Calculations on C₁₇H₂₂B₁₀ (P1̄) (at 2 GPa) with r2SCAN+D3(BJ) (remark: doubtful) yield a conduction-band effective mass of 3.46 mₑ.

Calculations on CH₈N₄O₄S (P1̄) with HSE06+D3(BJ) yield a theoretical band gap of 7.02 eV.

Calculations on Co₇Sn₃ (C2/m) with GGA-PBEsol yield an E_f of 0.09 eV atom⁻¹.

With r2SCAN+rVV10, we obtain for HfNi₂Zn (P4/mmm) an average volume per atom of 13.6 Å3/atom.

With HSE, we obtain for CuHg₂AlSe₄ (Cm) a theoretical E_g (direct) of 0.629 eV.

Calculations on TaCrSi₃C₅ (P3m1) with GGA-PBEsol yield a magnetic moment of 0.15 μ_B/atom.

With r²SCAN, we obtain for CoNi₅Cu₄ (P4/mmm) (-1.6% uniaxial strain along [100]) a largest single-site spin moment (m_max) of 1.944 Bohr magnetons.

With HSE06+D3, we obtain for Sb₂AsS₂ (C2/m) (+2.25% biaxial strain in the (001) plane, other dimensions held) a theoretical E_g (direct) of 0.807 eV, a strain energy per atom of 5.839 meV atom⁻¹ and a mean in-plane stress σ_∥ (positive = tensile) of 1.685 GPa.